When Ti2TaVSi4 (Pmmm) (-0.75% uniaxial deformation along [010]) is calculated with MS2, the density of states within about 0.2 eV of the Fermi level is 0.506 states/eV per atom.
When Ti3MoSi3Ge (Pm) (-1% uniaxial deformation along [100]) is calculated with DFT (r2SCAN), the density of states within about 0.2 eV of the Fermi level is 0.504 states/eV per atom, the energy relative to the unstrained cell is 0.758 meV/atom and the uniaxial stress, positive in tension is -1.439 GPa.
We ran PW91 on C3Si5 (Amm2) and found that its density of states within about 0.2 eV of the Fermi level is 0.224 states/eV per atom.
We ran optB86b-vdW on BiSc2InN4 (P4/mmm) and found that its density of states within about 0.2 eV of the Fermi level is 0.131 states/eV per atom.
We ran DFT (PBEsol) on HfTi8 (Amm2) (ε_biax = +2% in the (001) plane, all other strains zero) and found that its density of states within about 0.2 eV of the Fermi level is 0.993 states/eV per atom, its energy relative to the unstrained cell is 10.04 meV/atom and its mean in-plane stress, positive in tension is 5.270 GPa.
When Ti3C2 (R3m) is calculated with DFT (PBE), the density of states within about 0.2 eV of the Fermi level is 0.461 states/eV per atom.
We ran DFT (PBEsol) on Ta2Si (I4/mcm) (ε_biax = +1.5% in the (001) plane, all other strains zero) and found that its density of states within about 0.2 eV of the Fermi level is 0.571 states/eV per atom, its energy relative to the unstrained cell is 11.18 meV/atom and its mean in-plane stress, positive in tension is 7.538 GPa.
When rutile PdO2 is calculated with vdW-DF, the density of states within about 0.2 eV of the Fermi level is 0.930 states/eV per atom.
When Ni2Cu3 (C2/m) (-1% uniaxial deformation along [100]) is calculated with DFT (PBEsol) (remark: doubtful: the average over energy may be far from the value at the Fermi level itself, and can even change the other way), the density of states within about 0.2 eV of the Fermi level is 0.813 states/eV per atom.
We ran DFT (PBEsol) on HfW2TiSi4 (Pm) (+1% biaxial strain in the (001) plane, other dimensions held) and found that its density of states within about 0.2 eV of the Fermi level is 0.333 states/eV per atom, its energy relative to the unstrained cell is 3.904 meV/atom and its mean in-plane stress, positive in tension is 4.398 GPa.
When PtPdNi2Ge4 (Pm) ((001)-plane biaxial strain: +2%) is calculated with WC (remark: doubtful: the average over energy may be far from the value at the Fermi level itself, and can even change the other way), the density of states within about 0.2 eV of the Fermi level is 0.294 states/eV per atom.
We ran rev-vdW-DF2 on Li2AgPb (F-43m) and found that its density of states within about 0.2 eV of the Fermi level is 0.274 states/eV per atom and its mean Fermi velocity is 10.01 10⁵ m/s.
When CuZnH2 (P4/mmm) is calculated with DFT (PBEsol), the density of states within about 0.2 eV of the Fermi level is 0.241 states/eV per atom and the mean Fermi velocity is 9.071 10⁵ m/s.
When B2 AuZn (at 10 GPa) is calculated with DFT-LDA, the density of states within about 0.2 eV of the Fermi level is 0.220 states/eV per atom and the mean Fermi velocity is 15.49 10⁵ m/s.
When Cu6InSn (P4/mmm) is calculated with DFT (r2SCAN), the density of states within about 0.2 eV of the Fermi level is 0.277 states/eV per atom.
When Ta2NbSi6 (C222) ((001)-plane biaxial strain: +1%) is calculated with DFT (PBE), the density of states within about 0.2 eV of the Fermi level is 0.339 states/eV per atom, the energy relative to the unstrained cell is 3.482 meV/atom and the mean in-plane stress, positive in tension is 3.851 GPa.
When Cu2CdGeO4 (P-3m1) is calculated with DFT (PBEsol), the density of states within about 0.2 eV of the Fermi level is 0.514 states/eV per atom, the spin polarisation near the Fermi level is -32.60 % and the largest spin moment on one atom is 0.188 μB.
We ran DFT (PBE) on AuTlO2 (R-3m) and found that its density of states within about 0.2 eV of the Fermi level is 0.318 states/eV per atom and its mean Fermi velocity is 3.214 10⁵ m/s.
We ran DFT (PBEsol) on AuCuNiSn (Pmn21) and found that its density of states within about 0.2 eV of the Fermi level is 0.464 states/eV per atom.
We ran DFT (PBE) on OsFeNi6 (C2/m) ((001)-plane biaxial strain: -1.5%) and found that its density of states within about 0.2 eV of the Fermi level is 1.122 states/eV per atom, its spin polarisation near the Fermi level is -17.02 %, its largest spin moment on one atom is 2.882 μB, its energy relative to the unstrained cell is 5.674 meV/atom and its mean in-plane stress, positive in tension is -5.546 GPa.
When IrPtNi2Si4 (Pm) (-1% uniaxial deformation along [001]) is calculated with DFT (r2SCAN), the density of states within about 0.2 eV of the Fermi level is 0.252 states/eV per atom, the energy relative to the unstrained cell is 0.913 meV/atom and the uniaxial stress, positive in tension is -2.120 GPa.
We ran DFT-LDA on AuCuSn2 (Pnnm) and found that its density of states within about 0.2 eV of the Fermi level is 0.328 states/eV per atom.
When Cd2ZnTe3 (P-3m1) (at the lattice parameters of Pb2ZnTe3) is calculated with vdW-DF-cx, the density of states within about 0.2 eV of the Fermi level is 0.487 states/eV per atom.
When a nanosheet of TiMoSe4 is calculated with DFT (PBEsol), the density of states within about 0.2 eV of the Fermi level is 0.565 states/eV per atom.